DFT results

When Cr on free-standing graphene with an N_4 divacancy (N substituting rim carbons) (where it lands) is calculated with r2SCAN+rVV10 (remark: the spin state depends on the k-mesh), the μ_Cr (Hirshfeld) is 3.50 μB and the total magnetization is 4 μB.